Calculated properties

r2SCAN with HSE06 band edges gives Al vacancy in Cu2Al2TeS3 in C2 (remark: further charges may be stable) a no. of unpaired electrons for defect charge 0 of 1, a no. of unpaired electrons for defect charge -1 of 0.00 and a no. of unpaired electrons for defect charge -3 of 0.00.
r2SCAN+rVV10 with HSE06 band edges gives a N-site vacancy in Fr₄ReN₃ in No. 15 (atomic position 4e: 0, 0.85, 0.25) (remark: The perfect crystal gains by a distortion that a defect or a carrier set off in another calculation, so it is probably unstable at 0 K, and these numbers are for the undistorted form) a no. of unpaired electrons for defect charge +2 of 1, a no. of unpaired electrons for defect charge +1 of 2 and a no. of unpaired electrons for defect charge 0 of 1.
r2SCAN with HSE06 band edges predicts that O replacing P in ordered Ga₀.₂₅Al₀.₇₅P in No. 215 has a no. of unpaired electrons for defect charge +1 of 0.00, a no. of unpaired electrons for defect charge 0 of 1 and a no. of unpaired electrons for defect charge -1 of 0.00.
r2SCAN with HSE06 band edges gives vanadium replacing Y in SrY₂Si₃O₁₀ in No. 2 (2i site at (0.34, 0.24, 0.69)) a no. of unpaired electrons for defect charge +2 of 0.00, a no. of unpaired electrons for defect charge +1 of 1, a no. of unpaired electrons for defect charge 0 of 2 and a no. of unpaired electrons for defect charge -1 of 3.